compound, symmetry, case, method, remark, result
rhombohedral Y2Ni2Se, #166, "(10-11) facet, film thickness 13.4 Å", BEEF-vdW, doubtful: it includes the strain energy of another functional's geometry, surface energy per unit area 1.38 J m⁻²
PtNi2Ga, I-4m2, "neutral Pt-on-Ni antisite (site 2 of 2), 32-atom cell", r²SCAN, -, mean outward displacement of first-shell atoms from the defect site 0.049 angstrom; largest displacement magnitude among host-lattice atoms 0.091 angstrom
triclinic La6Ge2Te3S, #2, "neutral native La interstitial (La_i), 36-atom supercell", mBEEF, -, "near-Fermi-level density of states (DOS, window half-width ≈ 0.4 eV) 0.460 states/eV per atom"
trigonal AlBN2, #156, "substitutional Si impurity at the B site (Si_B), substituted fraction x = 1/9", r²SCAN, -, total spin magnetic moment of the cell 0.999 μB; highest spin moment of any atom 0.095 μB
tetragonal Mg3MnO4, #139, "(100) facet, film thickness 4.3 Å", PBEsol+SOC, not the ground state, conduction band minimum below the vacuum level 2.34 eV
cubic ScZrRuIr, #216, -, GGA-PBEsol, doubtful, mean magnitude of the group velocity on the Fermi surface 3.566 10⁵ m/s
rhombohedral FeCo3Ni3, #160, "(11-20) facet, film thickness 6.1 Å", r²SCAN, -, electron work function 4.27 eV
tetragonal Hf4ZnGa, #124, -, r2SCAN+SOC, -, "near-Fermi-level density of states (DOS, window half-width ≈ 0.4 eV) 1.035 states/eV per atom"
In3N2P, Cc, "neutral P interstitial, 36-atom cell", GGA-PBEsol, -, calculated energy of the lowest unoccupied state relative to the highest occupied state 0.000 eV
CdHgTe2, P3121, "neutral Cu interstitial, 36-atom cell, from the pure elements", DFT-LDA, doubtful: it includes the strain energy of another functional's geometry, defect formation energy 0.99 eV
trigonal MgYCuP2, #156, "(11-20) facet, film thickness 4.0 Å", WC, doubtful: it includes the strain energy of another functional's geometry, surface energy per unit area 1.11 J m⁻²
RhSbSe4, -, sheet, GGA-PBEsol, -, valence band maximum below the vacuum level 5.52 eV
orthorhombic CaAuIn2, #63, -, MS0, -, "near-Fermi-level density of states (DOS, window half-width ≈ 0.4 eV) 0.301 states/eV per atom"
rhombohedral Zr3NbCo8, #160, -, r2SCAN+rVV10, -, "near-Fermi-level density of states (DOS, window half-width ≈ 0.4 eV) 1.218 states/eV per atom"
trigonal CsSrSbBr6, #149, -, vdW-DF2, -, electron band mass 1.00 m₀
SrAgZnSi2, I-4m2, -, HSE03, -, calculated band gap 0.00 eV
NiAuIn4, P4/mmm, "neutral Ni vacancy, 24-atom cell, from the pure elements", GAM, doubtful: it includes the strain energy of another functional's geometry, defect formation energy 0.85 eV
orthorhombic MgHf3N, #63, -, GGA-PBEsol, without LO-TO splitting, highest optical phonon frequency at Γ 579 cm⁻¹
TlHF2, -, "(100) film, about 9 Å thick (on the ordered crystal's own axes), with Cl for the outermost F", GGA-PBEsol, -, height difference Δz between the highest and lowest atoms 8.804 angstrom; dNN between a substituted site and the rest of the film 1.684 angstrom
tetragonal Hf4AlP, #97, "(100) facet, film thickness 9.8 Å", HISS, -, "near-Fermi-level density of states (DOS, window half-width ≈ 0.2 eV) 0.385 states/eV per atom"
orthorhombic RbTlAu2I4, #23, "(010) facet, film thickness 12.8 Å", DFT-LDA, -, conduction band minimum below the vacuum level 3.48 eV
Mg2Pd3Sb, -, "(11-20) slab, ca. 9 Å thick, in the ordered crystal's own setting, outermost Mg sites occupied by Ca", r²SCAN, -, electron work function 2.86 eV
trigonal PdAgSn2, #164, -, MACE-MPA-0 (machine-learned potential), without LO-TO splitting, highest optical phonon frequency at Γ 174 cm⁻¹
monoclinic Rb2ThPbS4, #10, "substitutional Sn impurity at the Pb site (Sn_Pb), substituted fraction x = 1/4", PBEsol0, -, calculated maximum bandgap in the neighbourhood of the Fermi energy 2.976 eV; calculated energy of the lowest unoccupied state relative to the highest occupied state 2.976 eV
tetragonal TiNbMoGa, #99, "neutral antisite Nb on the Ti sublattice (Nb_Ti), 32-atom supercell, referenced to the pure elements", HSE, doubtful: it includes the strain energy of another functional's geometry, defect formation energy 0.42 eV
Cu2C3S3, P-1, "Ag substituting for Cu (site 3 of 3), 1 in 8", HSE, doubtful: it includes the strain energy of another functional's geometry, substitutional energy 0.29 eV
trigonal RbLiRhF6, #149, -, r2SCAN+rVV10, doubtful, hole conductivity effective mass (directional harmonic mean) 7.101 m₀
orthorhombic FePd5Cu6, #71, "(001) facet, film thickness 5.7 Å", GGA-PBEsol, -, electron work function 4.98 eV
wolframite-type scandium tantalate, -, "substitutional vanadium impurity at the Sc site, substituted fraction x = 1/4", vdW-DF-C09, -, total spin magnetic moment of the cell 2 μB; highest spin moment of any atom 1.780 μB
rhombohedral Mg14CoGe13O42, #146, -, r2SCAN+rVV10, -, calculated maximum bandgap in the neighbourhood of the Fermi energy 1.759 eV; calculated energy of the lowest unoccupied state relative to the highest occupied state 0.753 eV
hexagonal Ti4InSbN2, #187, -, MACE-MPA-0 (machine-learned potential), -, bulk modulus B0 153 GPa
PdNi2Sn4, R-3m, "neutral Sn-on-Pd antisite, 28-atom cell", HSE, -, "near-Fermi-level density of states (DOS, window half-width ≈ 0.4 eV) 0.292 states/eV per atom"